Ba₆PdCu in P-31c, No. 163 | r2SCAN | calculated density 4.00 g/cm^3 | energy relative to competing phases 36 meV per atom | E_coh per atom 2.68 eV per atom | DOS at E_F 0.77 per eV per atom
MgAl₂TeSe₃ in Cm, No. 8, (11-1) slab, against: water | HSE06, as a correction to r2SCAN+rVV10 (remark: about 0.9 eV less on a face of like energy) | ionization potential from the HSE06 hybrid functional 6.31 eV | HSE06 electron affinity 3.93 eV
GeSi₂O₆ in Pnma, No. 62 | r2SCAN+rVV10 | enthalpy of formation -2.55 eV per atom
CuSbN₂F₆ in Pnma, No. 62 | r2SCAN+rVV10 | enthalpy of formation -1.79 eV per atom
NaOH·H₂O in Pbca, No. 61 | r2SCAN | V/N 8.9 Å3/atom
NaBiSe₂ in R-3m, No. 166, neutral Bi vacancy, in the bismuth-rich limit | r2SCAN+rVV10 | E_f 3.79 eV
Mo₃NiPt₂ in P2₁/m, No. 11, (010) slab, without spin polarization | r2SCAN | E_surf 2.52 J/m^2
Mg₂TlSn₂As₅ in P-4, No. 81, (201) slab | r2SCAN+rVV10 (remark: may be polar) | E_surf 0.78 J/m^2